DFT results

formula  space group  experiment  functional  result
HfY2P3  I4/mmm, tetragonal  -  r²SCAN  density 5.939 g/cm^3; average nearest-neighbor distance 2.697 angstrom; average bond length from Hf to its 6 closest atoms 2.721 angstrom
Hf3ZrRu4Sb4  P-43m  -  r²SCAN  density 10.12 g/cm^3; average nearest-neighbor distance 2.721 angstrom; length of lattice vector a 6.292 angstrom; average bond length from Hf to its 4 closest atoms 2.721 angstrom; average bond length from Zr to its 4 closest atoms 2.736 angstrom
InTiSc2N  P4/mmm, tetragonal  -  r²SCAN  density 5.299 g/cm^3; average nearest-neighbor distance 2.345 angstrom; average bond length from Ti to its 2 closest atoms 2.100 angstrom; average bond length from Sc to its 2 closest atoms 2.230 angstrom
ordered Nb2Te0.5S0.5  Imma, orthorhombic  -  r2SCAN+D3(BJ)  density 7.268 g/cm^3; average nearest-neighbor distance 2.642 angstrom; length of lattice vector a 4.748 angstrom; lattice parameter b 4.785 angstrom; cell length c 21.37 angstrom; average bond length from Te to its 5 closest atoms 2.921 angstrom
Bi2Ag3Rb2Fr  R-3m, rhombohedral  -  HSE06  density 6.255 g/cm^3; average nearest-neighbor distance 3.240 angstrom; length of lattice vector a 6.642 angstrom; cell length c 23.67 angstrom; average distance from the Bi site to its 3 nearest neighbors 2.797 angstrom
SrO2  Pa-3, cubic  SrO2 (I4/mmm): density 4.78 g/cm³  r²SCAN  density 4.169 g/cm^3; average nearest-neighbor distance 1.837 angstrom; length of lattice vector a 5.755 angstrom; average distance from the Sr site to its 6 nearest neighbors 2.521 angstrom
Nb2ZrC2  R-3m, rhombohedral  -  r²SCAN  density 7.297 g/cm^3; average nearest-neighbor distance 2.217 angstrom; length of lattice vector a 3.209 angstrom; cell length c 23.04 angstrom; average distance from the Zr site to its 6 nearest neighbors 2.351 angstrom
ordered Ti2Ga0.5In0.5  P-6m2, hexagonal  -  r²SCAN  density 6.049 g/cm^3; average nearest-neighbor distance 2.668 angstrom; length of lattice vector a 4.621 angstrom; cell length c 5.581 angstrom; average distance from the In site to its 11 nearest neighbors 2.893 angstrom
ordered HgS0.25Se0.5Te0.25  Amm2, orthorhombic  -  r²SCAN  density 7.725 g/cm^3; average nearest-neighbor distance 2.641 angstrom; length of lattice vector a 4.394 angstrom; lattice parameter b 8.806 angstrom; cell length c 12.45 angstrom; average distance from the Hg site to its 4 nearest neighbors 2.697 angstrom
SnCd5S4Se2  P-3m1, trigonal  -  r²SCAN  density 6.126 g/cm^3; average nearest-neighbor distance 2.778 angstrom; length of lattice vector a 3.957 angstrom; cell length c 19.33 angstrom; average distance from the Cd site to its 6 nearest neighbors 2.782 angstrom
AuAg2Pd3O6  P2/m, monoclinic  -  r²SCAN  density 8.360 g/cm^3; average nearest-neighbor distance 2.045 angstrom; length of lattice vector a 4.485 angstrom; lattice parameter b 5.390 angstrom; cell length c 6.953 angstrom; β angle of the conventional unit cell 101.9 degrees
ordered ScTlS0.5Se1.5  P3m1, trigonal  -  r²SCAN  density 6.285 g/cm^3; average nearest-neighbor distance 2.829 angstrom; length of lattice vector a 3.906 angstrom; cell length c 15.35 angstrom; average distance from the Sc site to its 6 nearest neighbors 2.698 angstrom
NbVN2  Pmm2, orthorhombic  -  r²SCAN  density 7.334 g/cm^3; average nearest-neighbor distance 2.129 angstrom; length of lattice vector a 2.767 angstrom; lattice parameter b 2.858 angstrom; cell length c 4.920 angstrom; average distance from the V site to its 6 nearest neighbors 2.122 angstrom
Cd4S3O  P-43m, cubic  -  r²SCAN  density 5.090 g/cm^3; average nearest-neighbor distance 2.358 angstrom; length of lattice vector a 5.680 angstrom; average bond length from S to its 4 closest atoms 2.537 angstrom; average bond length from O to its 4 closest atoms 2.250 angstrom
Sc6YInO12  R-3  -  HSE06  density 4.440 g/cm^3; average nearest-neighbor distance 2.073 angstrom; length of lattice vector a 9.052 angstrom; cell length c 10.52 angstrom; average distance from the In site to its 6 nearest neighbors 2.128 angstrom
AuTaHf  P4/nmm, tetragonal  -  r²SCAN  density 16.34 g/cm^3; average nearest-neighbor distance 2.837 angstrom; length of lattice vector a 3.464 angstrom; cell length c 9.427 angstrom; average distance from the Au site to its 14 nearest neighbors 3.088 angstrom